DFT results

Ru2Si3 (Pbcn); r2SCAN; shear modulus 128 GPa; elastic modulus (E) 321 GPa
CsPd2Rh2O8 (cesium palladium rhodium oxide) (P42/m); r2SCAN (remark: the magnetic order is undecided); maximum local moment m_max 0.30 μB; magnetization 0.07 T; modulus of the electron spin polarization P(EF) 95 %; energy of the lowest non-ferromagnetic order relative to the ferromagnetic state 3 meV per magnetic atom
Eu-Pd-Ag compound Eu2Pd3Ag14 (R-3m); r2SCAN; mass density 9.69 g/cm3; energy relative to competing phases 23 meV per atom; energy of cohesion 3.17 eV atom⁻¹; electronic DOS g(EF) 0.37 per eV per atom
HgAu2O(CO3) (P1); r2SCAN+rVV10; shear modulus 7 GPa; elastic modulus (E) 20 GPa
lutetium tritelluride (P21); r2SCAN+rVV10; net spin moment 0.00 μB per atom
CuAu-ordered CuAlSe2 (P-4m2), (001) surface; r2SCAN+rVV10; VBM depth below vacuum 4.84 eV
ThCr2Si2-type SrCo2Si2; r2SCAN; spin polarization of the current (negative for minority spin) 0.00 %; smallest principal plasma frequency 3.37 eV; ωp (maximum over directions) 4.33 eV; ρ × λ 19.6 10⁻¹⁶ Ω m²; product of bulk resistivity and mean free path along the most favourable axis 17.1 10⁻¹⁶ Ω m²; resistivity times electron mean free path along the axis where the product is largest 21.1 10⁻¹⁶ Ω m²
CaMg5O6 (C2/m); HSE06; heat of formation -2.77 eV atom⁻¹
Hf2TlB3 (hafnium thallium boride) (P-6m2); r2SCAN; shear modulus 96 GPa; elastic modulus (E) 239 GPa
LiNbSeS (P63mc), (10-10) surface; r2SCAN+rVV10; surface formation energy 1.32 J m⁻²
LiSr2IrO6 (Cmc21); r2SCAN; shear modulus 35 GPa; elastic modulus (E) 93 GPa
Sr8Sn7AsO24 (P1); r2SCANh; theoretical electronic band gap 1.55 eV
Li4RhIrPd8Ag6In12 (F-43m); rev-vdW-DF2; theoretical electronic band gap 0.00 eV
Gd2SiO5 (P21/c); r2SCAN; average volume per atom 12.9 A^3/atom
Co-Ni-Pt compound Co2NiPt3 (C2/m); r2SCAN; net spin moment 0.98 μB per atom
Na-Li-Au-Sn compound NaLi5Au3Sn3 (P3m1); r2SCAN+rVV10; compression modulus 53 GPa